DFT results

compound  space group  system  functional  mean U by linear response [eV]  mean V to the ligands by linear response [eV]  d share of the valence-band top by PBEsol+U+V [%]
orthorhombic Ti3VO8  C222, orthorhombic  element: V  PBEsol+U+V  6.50  1.20  19
trigonal K2Fe4O7  P-31m, trigonal  element: Fe  PBEsol+U+V  6.18  1.22  14